## MoNbSe₂Te₂ [Cm, no. 8]
OFR2 results
DOS near EF (about ±0.2 eV): 0.673 states/eV per atom